Task: estimate the r²SCAN+rVV10 result for polar orthorhombic (Pca21) Hf0.75Zr0.25O2 with Gd on 6.25% of the cation sites and compensating vacancies on 1.56% of the O sites (stress-free, one quasi-random Hf23Zr7Gd2O63 cell).
Answer: average effective coordination number of Gd 6.4, mean bond length at Gd sites 2.292 Å, average effective coordination number of Hf 6.7, mean bond length at Hf sites 2.130 Å, average effective coordination number of Zr 6.6 and mean bond length at Zr sites 2.141 Å